Simulation summary

[r²SCAN+rVV10 on r²SCAN geometries] clean Si(100)-p(2×2) asymmetric-dimer surface after addition of 10.2 Cl/nm², one impact of a neutral 35 eV Ar atom, incident along the normal, aimed at a point 0.1 Å from the middle of the widest gap between the top atoms, on a line that passes 0.29 Å from Cl 1.1 Å below the top and 0.60 Å from Si 3.0 Å below the top, slab at 0 K (remark: not checked against measurements; one trajectory, not a mean): E(relaxed slab) + E(departed species at rest) − E(initial slab) − E(free projectile) = 5.71 eV
[r²SCAN+rVV10 on r²SCAN geometries] monolayer of MoS2, one impact of a neutral 75 eV Ar atom, incident along the normal, aimed at a point 0.1 Å from the highest atom, which is S, on a line that passes 0.10 Å from S at the top and 1.73 Å from Mo 1.6 Å below the top, slab at 0 K (remark: not checked against measurements; a longer run might end differently; one trajectory, not a mean): E(relaxed slab) + E(departed species at rest) − E(initial slab) − E(free projectile) = 6.04 eV
[r²SCAN+rVV10 on r²SCAN geometries] initially bare TiN(100), after adding 8.4 Cl per nm², one impact of a neutral 50 eV Ar atom, incident along the normal, aimed at a point 0.1 Å from the highest atom, which is Cl, on a line that passes 0.10 Å from Cl 2.2 Å above the top and 0.10 Å from Ti at the top, slab at 0 K (remark: not checked against measurements; an atom too slow to escape was removed all the same; one trajectory, not a mean): E(relaxed slab) + E(departed species at rest) − E(initial slab) − E(free projectile) = 3.07 eV
[PBEsol on r²SCAN geometries] initially bare W(110) after adding 14.2 F per nm², one impact of a neutral 15 eV Ar atom, incident along the normal, aimed at a point 0.1 Å from the middle of the widest gap between the top atoms, on a line that passes 1.92 Å from F 1.6 Å above the top and 1.74 Å from F 1.2 Å above the top, slab at 0 K (remark: not checked against measurements; one trajectory, not a mean): E(relaxed slab) + E(departed species at rest) − E(initial slab) − E(free projectile) = 0.48 eV
[RPBE on r²SCAN geometries] hydroxylated monoclinic HfO2(-111), with 2.3 terminal OH and 2.3 bridging OH per nm², after adding 3.1 HF per nm², one impact of a neutral 25 eV Ar atom, incident along the normal, aimed at a point 0.1 Å from the highest Hf atom, on a line that passes 0.69 Å from F 0.3 Å above the top and 0.10 Å from Hf 1.6 Å below the top, slab at 0 K (remark: not checked against measurements; one trajectory, not a mean): E(relaxed slab) + E(departed species at rest) − E(initial slab) − E(free projectile) = 2.09 eV
[PBEsol on r²SCAN geometries] restructured amorphous Si3N4 with fluorine and NH, one impact of a neutral 35 eV Ar atom, incident along the normal, on a line that passes 1.77 Å from H 0.7 Å above the top and 1.30 Å from N at the top, slab at 0 K (remark: not checked against measurements; a longer run might end differently; one trajectory, not a mean; a learned potential made the glass): E(relaxed slab) + E(departed species at rest) − E(initial slab) − E(free projectile) = 0.58 eV
[r²SCAN+rVV10 on r²SCAN geometries] bare (100) face of Cu, one impact of a neutral 50 eV Ar atom, incident along the normal, on a line that passes 0.95 Å from Cu at the top and 1.75 Å from Cu at the top, slab at 0 K (remark: not checked against measurements; an atom ended towards the impact's periodic image; one trajectory, not a mean): E(relaxed slab) + E(departed species at rest) − E(initial slab) − E(free projectile) = 1.93 eV
[RPBE on r²SCAN geometries] free monolayer of h-BN, one impact of a neutral 50 eV Ar atom, incident at 30° from the normal, on a line that passes 1.61 Å from B at the top and 0.39 Å from N at the top, slab at 0 K (remark: not checked against measurements; one trajectory, not a mean): E(relaxed slab) + E(departed species at rest) − E(initial slab) − E(free projectile) = 11.95 eV